DFT results

Within DFT (r2SCAN), H at an interstitial site paired with substitutional P on the Si site in zinc-blende Si$_{0.5}$Ge$_{0.5}$ [#216] (ordered alloy, q = 0, C3v) (remark: may depend on the cell's size and k-points) is found to have a d(P–H) at the defect of 1.491 Å and a net integrated spin magnetization of 0 μB.